DFT results

NiCp(NO) adsorbed on Ni-terminated δ-Ni2Si(100) (axes b < a < c) precovered with 13.4 Si per nm² (1.05 nm² cell) was studied in rev-vdW-DF2 (remark: an adsorbed state may be short-lived), where its shortest bond from adsorbate Ni to surface Si equals 2.23 Å, its shortest bond from adsorbate N to surface Si equals 1.83 Å, its shortest bond from adsorbate O to surface Si equals 1.73 Å, its longest Ni-C bond length within the adsorbate equals 2.15 Å, its longest C-C bond length within the adsorbate equals 1.44 Å and its Ni-N bond length within the adsorbate equals 1.94 Å.